Formula  Case  Theory  Remark  Nuclear quadrupole coupling constant C_Q of ¹⁷O [MHz]
low-density amorphous InGaZnO<sub>4</sub> (5.53 g/cm³)  O atom (bonded to 2 In and 2 Zn; 3.26 Å from the defect) at an O vacancy (charge 0; the missing O was bonded to 2 In and 2 Ga; nearest metals Ga at 1.7 Å, In at 1.8 Å, In at 2.4 Å, Ga at 2.5 Å and In at 3.3 Å)  LAK on r²SCAN geometries  such values missed their lab check; a learned potential made the glass  2.70